Q: What does HSE06 hybrid DFT give for the (100) surface of CH5B9Br5Cs (P4/nmm) (ending in H over 2 Br and B, from the bulk band edges)?
A: The electron affinity (EA) is 2.81 eV.

Task: estimate the r2SCAN+rVV10 result for the (11-1) surface of Li2SnSe3 (Cc) (ending in half a plane of Se over Sn, from the bulk band edges).
Answer: electron affinity (EA) 5.14 eV

Task: estimate the r2SCAN+U result for orthorhombic CaCoTe2O8(111) (Cmmm, no. 65) (terminated by half a layer of CoO2 over O, from the bulk band edges).
Answer: electron affinity (EA) 5.18 eV

Q: What does HSE06 hybrid DFT give for orthorhombic MnAlF5(110) (Cmcm, no. 63) (terminated by 2 F over Al, from the bulk band edges)?
A: The electron affinity (EA) is 1.72 eV.

Task: estimate the HSE06 hybrid DFT result for orthorhombic RbGd2CuSe4(001) (Cmcm, no. 63) (terminated by Se over Gd, from the bulk band edges).
Answer: electron affinity (EA) 3.81 eV

Q: What does HSE06 hybrid DFT give for tetragonal HfTi2Ni4Sb4(001) (I-42m, no. 121) (terminated by half a layer of Ni over HfSb2, from the bulk band edges)?
A: The electron affinity (EA) is 3.88 eV.

Q: What does HSE06 hybrid DFT give for tetragonal Ag2MgSnS4(112) (I-4, no. 82) (terminated by half a layer of S over 2 S and Ag2MgSn, from the bulk band edges)?
A: The electron affinity (EA) is 5.06 eV.

Task: estimate the HSE06 hybrid DFT result for monoclinic UO2(IO3)2(001) (P21/c, no. 14) (terminated by O over I, half a layer of O and O, from the bulk band edges).
Answer: electron affinity (EA) 3.57 eV

Q: What does r2SCAN meta-GGA give for the (110) surface of RbAu (Pm-3m) (ending in RbAu over RbAu, from the bulk band edges)?
A: The electron affinity (EA) is 2.75 eV.

Q: What does r2SCAN meta-GGA give for the (101) surface of CaCrO4 (I41/amd) (ending in Ca over 2 O, from the bulk band edges)?
A: The electron affinity (EA) is 3.57 eV.

Q: What does r2SCAN meta-GGA give for triclinic Ag2Cr2O7(010) (P-1, no. 2) (terminated by half a layer of O over O, from the bulk band edges)?
A: The electron affinity (EA) is 5.59 eV.

Task: estimate the r2SCAN+U result for triclinic Mn3Fe4V6O24(010) (P-1, no. 2) (terminated by O (out of FeO3) over FeO2 (out of FeO3) and V, from the bulk band edges).
Answer: electron affinity (EA) 5.01 eV

Task: estimate the HSE06 hybrid DFT result for tetragonal CdIn2SiAs4(110) (I-42m, no. 121) (terminated by As over 2 In, from the bulk band edges).
Answer: electron affinity (EA) 4.29 eV

Task: estimate the HSE06 hybrid DFT result for rhombohedral TlDyTe2(10-14) (R-3m, no. 166) (terminated by Te over TlDy, from the bulk band edges) (remark: 4f levels left out).
Answer: electron affinity (EA) 3.11 eV

Q: What does r2SCAN meta-GGA give for the (100) surface of FeCr2Se4 (C2/m) (ending in half a plane of Fe over Se, from the bulk band edges)?
A: The electron affinity (EA) is 4.03 eV.

Task: estimate the r2SCAN meta-GGA result for tetragonal GeSi3(100) (P-4m2, no. 115) (terminated by 2 Si over GeSi, from the bulk band edges).
Answer: electron affinity (EA) 4.65 eV